We ran DFT-PBE on LuYSi2O7 [No. 5] (under uniaxial strain of +2.25% in the [010] direction, other dimensions fixed) and found that its strain energy per atom is 4.052 meV/atom and its uniaxial stress σ (positive in tension) is 4.393 GPa.